According to HSE06, a neutral Pt-on-In antisite defect (next to 12 Pt) in In5 Pt11 [P2/m] (32-atom supercell) has a mean density of states in a window of roughly ±0.4 eV centred on E_F of 0.458 states/eV per atom.
According to HSE06, a Cd substitutional on Zn in Al2 Ce1 Zn2 [I4/mmm] (site fraction 1/10) has a mean density of states in a window of roughly ±0.4 eV centred on E_F of 0.242 states/eV per atom, a spin polarization near the Fermi level of -0.49 %, a total spin moment per cell of 5.105 μ_B and a largest single-site spin moment (m_max) of 0.987 μ_B.